Calculated properties

FeSi-type RuSi in P213, no. 198, Pd(i) defect by HSE06 (remark: this charge state isn't settled) -> shortest Pd–Si separation, defect charge +2 2.14 Å, shortest Pd–Si separation, defect charge +1 2.13 Å, shortest Pd–Si separation, defect charge -2 2.13 Å